Simulation summary

Crystal; System; Theory; Remark; Ground-state O partial charge from intrinsic atomic orbitals [e]
amorphous Al2O3/amorphous InGaZn4O7 heterostructure; "O atom (bonded to 1 Al at 1.72 Å and 2 Zn at 1.89 to 1.90 Å; bonded to the added Zn; 0.3 Å into the amorphous InGaZn4O7 from the interface) at Zn on Al's site (charge -1; 0.2 Å into the amorphous InGaZn4O7 from the interface) in a stack"; HSE06; one small model of the interface; -1.20
As-terminated In0.5Ga0.5As(001) capped with Al2O3; "O atom (bonded to 3 Al at 1.80 to 1.84 Å; 3.0 Å from the defect's centre; 1.8 Å into the amorphous Al2O3 from the interface) at an As dangling bond (backed by one Al, one Ga and one In) with O in place of the As (charge 0; 0.7 Å into the In0.5Ga0.5As from the interface) in a stack"; HSE06; "one small model of the interface; the alloy is an ordered stand-in"; -0.89
SiO2/4H-SiC(1-100) interface; "O atom (bonded to 1 H at 1.04 Å and 2 Si at 1.74 to 1.79 Å; bonded to the added H; 0.4 Å into the amorphous SiO2 from the interface) at interstitial H (charge +1; 1.3 Å into the amorphous SiO2 from the interface) in a stack"; HSE06; one small model of the interface; -0.75
Al2O3 on 4H-SiC(0001); "O atom (bonded to 1 C at 1.44 Å and 1 Al at 1.74 Å with an angle of 139°; 2.5 Å from the defect's centre; 0.5 Å into the amorphous Al2O3 from the interface at the C face (000-1) of 4H-SiC) at an O vacancy (charge -2; 1.8 Å into the amorphous Al2O3 from the interface at the C face (000-1) of 4H-SiC) in a stack"; HSE06; one small model of the interface; -0.65